Simulation summary

SCAN+rVV10 run on ZrSi2C3 in Imm2, No. 44 finished: formation energy = -0.15 eV per atom
DFT-LDA run on Ca2AuZn3 in R-3m, No. 166 finished: formation energy = -0.44 eV per atom